DFT results

Q: What does ωB97X-D3(BJ) give for gaseous Co(CO)(NO)(py) (name: carbonyl(nitrosyl)(pyridine)cobalt)?
A: The Hirshfeld atomic charge of Co is 0.07 e, the CO ligand charge (Hirshfeld) is -0.08 e, the Hirshfeld partial charge on the nitrosyl group is -0.27 e and the summed Hirshfeld atomic charges of the pyridine ligand is 0.28 e.